Calculated properties

[rev-vdW-DF2] single Na adatom on diamond(111) with one H on each top C atom (remark: the same calculation in r2SCAN+rVV10 missed its lab check on metal adatoms): energy change on adsorbing an isolated atom on the surface (negative if bound) = -0.156 eV
[RPBE] isolated Sb adatom on Ru(10-10) (remark: not checked against measurements; the program warned about an electronic state; the slab's magnetism may be an artefact): energy change on adsorbing an isolated atom on the surface (negative if bound) = -4.458 eV
[r2SCAN+rVV10] isolated Pt adatom on W(100) (remark: this method missed its lab check on metal adatoms; the program warned about an electronic state; the slab's magnetism may be an artefact): energy change on adsorbing an isolated atom on the surface (negative if bound) = -7.254 eV
[RPBE] isolated Fe adatom on Mg(0001) (remark: the same calculation in r2SCAN+rVV10 missed its lab check on metal adatoms): energy change on adsorbing an isolated atom on the surface (negative if bound) = -1.872 eV